{"compound": "Gd3MgO", "space_group": "Pm-3m", "method": "DFT (r2SCAN)", "bulk elastic modulus [GPa]": 67}
{"compound": "CS14 (10-12)", "space_group": "R-3m", "method": "r2SCAN+rVV10", "surface energy γ [J/m2]": 0.1}
{"compound": "In2SbTe3", "space_group": "Immm", "method": "r2SCAN+rVV10", "volumetric mass density [g/cm3]": 6.66, "decomposition energy (negative if stable) [meV atom⁻¹]": 88, "cohesive energy (E_coh) [eV/atom]": 2.86, "D(E_F) [per eV per atom]": 0.47}
{"compound": "O7Sc2V2", "space_group": "C2/m", "method": "r2SCAN+U", "volume per atom [Å3/atom]": 13}
{"compound": "zinc-blende CdSe", "system": "start: r²SCAN", "method": "GW (G0W0 from r2SCAN)", "calculated band gap [eV]": 1.7, "observed": "band gap 1.7 eV (zincblende, 300 K)"}
{"compound": "ordered Mg0.25Zn0.75O", "space_group": "Cm", "method": "r2SCAN+rVV10", "volumetric mass density [g/cm3]": 5.03, "decomposition energy (negative if stable) [meV atom⁻¹]": 31, "cohesive energy (E_coh) [eV/atom]": 4.24}
{"compound": "O4SnZr", "space_group": "Cmmm", "system": "point defect La_Zr", "method": "the study of a defect (r2SCAN, against HSE06's band edges, with one trapped carrier's self-interaction removed)", "defect formation energy for a midgap Fermi level, minimized over the allowed atomic chemical potentials [eV]": 2.25}
{"compound": "La2MgSi2", "space_group": "P4/mbm", "method": "DFT (r2SCAN)", "bulk elastic modulus [GPa]": 65}